Calculated properties

crystal & symmetry & case & theory & remark & result \\
\hline
Li$_2$HgSiSe$_4$ & No. 121 & (100) slab, film thickness 5.7 Å & r2SCAN & - & computed band gap 1.56 eV \\
Bi2O2BrI & P4mm & sheet, 2 layers & r2SCAN & - & hole mass (harmonic mean over directions) 0.492 m_e \\
cesium uranate & No. 139 & (100) slab, film thickness 6.6 Å & HSEsol & - & computed band gap 2.45 eV \\
Ti3SnC & C2/m & V substituting for Ti (site 2 of 2), 1 in 18 & PET-MAD-S 1.6 (machine-learned potential) & doubtful & substitution energy 0.62 eV \\
Ru$_2$PtNiAl$_4$ & No. 123 & - & PBEsol & - & lowest optical phonon at the zone centre (negative if imaginary) 83.23 cm⁻¹ \\
TiCoPtGa & No. 119 & (100) slab, film thickness 7.7 Å & HSE06 & - & computed band gap 0.00 eV \\
Na$_3$SbCo$_2$O$_6$ & No. 12 & (010) slab, film thickness 9.1 Å & PBEsol & - & net moment 0.50 μB per atom \\
WMo2S4Te2 & Cm & sheet, 1 layer & SOGGA & doubtful: it includes the strain energy of another functional's geometry & energy of formation -0.70 eV per atom \\
(110) MgSnBi2 surface & I-42d & slab thickness = 14.2 Å & PBEsol & - & electron affinity 4.27 eV \\
MnCo$_4$Ni$_4$ & - & thin (100)-oriented layer, thickness: approx. 11 Å, indexing: ordered cell, substitution: Pd for outermost Ni & PBEsol & - & mean distance to the nearest neighbour 2.395 Å; height between the outermost atoms 10.28 Å; distance from a replaced site to the nearest atom of the rest of the film 2.418 Å \\
Mg$_2$HfO$_4$ & No. 12 & (100) slab, film thickness 15.8 Å & HISS+SOC & doubtful: it includes the strain energy of another functional's geometry & surface energy 0.79 J/m² \\
ScPdSn & No. 189 & - & WC & - & energy of formation -0.91 eV per atom \\